1. Cu2MgGeTe4(001) slab in I-42m, tetragonal: r²SCAN+rVV10 IP 4.91 eV
2. Cs16ClF15(110) slab in Fm-3m, cubic: DFT-r2SCAN IP 5.46 eV
3. Y4Ga2O9(20-1) slab in P21/c, monoclinic: DFT-r2SCAN IP 5.51 eV
4. ZnGeTeO6(100) slab in P42nm, tetragonal: DFT-r2SCAN IP 8.28 eV
5. MgCdZn2S4 in I-42m, (102) surface: DFT-r2SCAN IP 6.42 eV
6. Zn3SeS2(100) slab in Imm2, orthorhombic: DFT-r2SCAN IP 6.19 eV
7. Cs2GeTe4(101) slab in Pnma, orthorhombic: r²SCAN+rVV10 IP 4.05 eV
8. CuMgP2O7(100) slab in P-1, triclinic: r²SCAN+U+rVV10 IP 7.54 eV
9. InRuO4(11-1) slab in P21/c, monoclinic: DFT-r2SCAN IP 6.59 eV
10. Eu2RuH6(111) slab in Fm-3m, cubic: DFT-r2SCAN IP 1.49 eV
11. CaTm2Te4(111) slab in P2/m, monoclinic: r²SCAN+rVV10 (remark: 4f levels left out) IP 5.22 eV
12. NaRhSe2(0001) slab in P-3m1, trigonal: r²SCAN+rVV10 IP 2.20 eV
13. K2Nb3F9(001) slab in P-1, triclinic: DFT-r2SCAN IP 3.95 eV
14. BiGaO3(010) slab in Pcca, orthorhombic: DFT-r2SCAN IP 4.89 eV
15. inverse spinel NiGa2O4(001) slab in Imma, orthorhombic: DFT-r2SCAN IP 7.71 eV
16. K4CdAs2(0001) slab in R-3m, rhombohedral: r²SCAN+rVV10 IP 2.68 eV
17. K2Cu2SnTe4(110) slab in Ibam, orthorhombic: r²SCAN+rVV10 IP 4.11 eV
18. AgZn2InTe4(102) slab in I-42m, tetragonal: DFT-r2SCAN IP 5.35 eV
19. LaSc2N3 in P-3m1, (10-12) surface: DFT-r2SCAN IP 3.22 eV
20. Sr2ZrO4 in Pbam, (111) surface: DFT-r2SCAN IP 4.30 eV
21. CsTbZnSe3(010) slab in Cmcm, orthorhombic: DFT-r2SCAN (remark: 4f levels left out) IP 2.97 eV
22. Cs2NaGaP2(010) slab in Ibam, orthorhombic: r²SCAN+rVV10 IP 1.63 eV
23. Lu2Zr2O7(111) slab in C2/m, monoclinic: r²SCAN+rVV10 IP 6.37 eV
24. CuZnGaSe3(010) slab in Cm, monoclinic: DFT-r2SCAN IP 5.28 eV